DFT results

- baddeleyite (zirconia), Si–O defect pair (Si_Zr–O_i), charge -1, spin 1/2, about C1 symmetry, nucleus: Zr with 7 O at 2.08 to 2.21 Å, 3.28 Å from the atom with the most spin: PBEsol on HSE06 geometries (remark: this charge is never the stable one; the isotropic part lacks core polarization) axial ⁹¹Zr hyperfine coupling b (A∥ = a + 2b) -0.92 MHz